Simulation summary

Task: estimate the r²SCAN with HSE06 band edges result for Ir in contact with CdS(0001) (remark: this method failed a lab check: a barrier's change between two contacts on one III–V crystal; this method failed a lab check: a barrier's change between two nitrides or other such compounds on Si or Ge).
Answer: n-type Schottky barrier -0.618 eV and p-type Schottky barrier 2.78 eV